Computed values

| Formula | Symmetry | System | Method | Remark | Result |
|---|---|---|---|---|---|
| trigonal Rh4NiCu5 | P3m1, #156 | +0.5% biaxial strain in the (0001) plane | DFT (PBEsol) | - | cell parameter a 2.620 Å; unit-cell parameter c 20.93 Å; crystal density 10.52 g/cm³; mean nearest-neighbour distance 2.553 Å; distance from rhodium to the closest atom in its first coordination shell 2.534 Å; longest Rh–neighbour distance in the first coordination sphere 2.652 Å |
| orthorhombic LaLuSi2 | Amm2, #38 | - | hybrid DFT (HSE06) | without LO-TO splitting | maximum zone-center phonon frequency (no LO-TO splitting) 335 cm^-1 |
| tetragonal Ge3SnSe2Te2 | P4mm, #99 | -1.6% uniaxial strain along [110] | hybrid DFT (HSE06) | - | theoretical minimum direct band gap 0.555 eV; ΔE vs. the undeformed cell 3.338 meV/atom; σ (uniaxial, tension positive) -2.526 GPa |
| monoclinic Cs2Rb2AgAuP2 | C2, #5 | +3.6% shear strain between [010] and [100] | hybrid DFT (HSE06) | - | mean nearest-neighbour distance 3.001 Å; distance from phosphorus to the closest atom in its first coordination shell 2.405 Å; longest P–neighbour distance in the first coordination sphere 2.452 Å |
| orthorhombic Mn2Fe2Pd3 | Imm2, #44 | +6.75% shear strain between [100] and [010] | DFT (PBEsol) | doubtful | total magnetic moment per atom 0.1 μB per atom |
| orthorhombic Ca2Co2CuO5 | Amm2, #38 | +2% biaxial strain in the (001) plane | DFT (PBEsol) | - | highest spin magnetic moment among all atomic sites 1.613 Bohr magnetons; ΔE vs. the undeformed cell 3.477 meV/atom; mean in-plane normal stress in the tension-positive convention 2.496 GPa |
| NbCu3 | Pm-3m | - | hybrid DFT (HSE06) | doubtful | highest spin magnetic moment among all atomic sites 1.516 Bohr magnetons |
| orthorhombic Nb7C2N5 | Immm, #71 | -2% biaxial strain in the (010) plane | DFT (PBEsol) | - | theoretical band gap 0.0 eV |